Calculated properties

rutile TiO₂ with 1 Ti replaced by Gd and 1 O by F in a supercell of 16 formula units, lowest arrangement found, stress-free, space group Cm, the ideal rutile cell's axes a ≤ b; DFT (PBEsol) (remark: not checked against measurements; the rutile cell can't hold a distortion that may lower it; undoped rutile TiO2 comes out much too soft; includes local shifts around the defects); avg. Ti polar shift ∥ a 0.036 Å; mean Ti polar displacement ⟨ub⟩ 0.024 Å; polar displacement parallel to c averaged over titanium sites 0.000 Å
gaseous VO(OEt)3, name: triethoxooxovanadium; G0W0@ωB97X-D3(BJ)//ωB97X-D3(BJ) (remark: not checked against measurements); IE of occupied level 7, numbered from the top with degenerate levels merged 13.5 eV; IE of occupied level 8, numbered from the top with degenerate levels merged 13.6 eV; IE of occupied level 9, numbered from the top with degenerate levels merged 14.5 eV; IE of occupied level 10, numbered from the top with degenerate levels merged 14.6 eV; IE of occupied level 11, numbered from the top with degenerate levels merged 15.9 eV; IE of occupied level 12, numbered from the top with degenerate levels merged 16.3 eV
In on the P site near the interface of Al₂O₃ on In-terminated InP(001), 4.7 Å into the InP from interface 2, the lower cation-terminated (001) face of InP against Al2O3, at a site bonded to 4 In; TASK (remark: one site in one model; the same calculation in HSE06 missed its lab check); effective U for charge state +1 0.20 eV; effective U for charge state 0 0.49 eV; effective U for charge state -1 0.49 eV
aluminum nitride (AlN), Sc_Al-V_Al, charge 0, spin 3/2, about Cs symmetry, nucleus: Al with 4 N at 1.86 to 1.89 Å, 3.8 Å from the atom with the most spin, mean of 2 alike; DD-PBE0 on HSE06 geometries (remark: the isotropic part lacks core polarization); a_iso(²⁷Al) -7.92 MHz; axial part b of the aluminum-27 hyperfine interaction (A∥ = A_iso + 2b) 0.43 MHz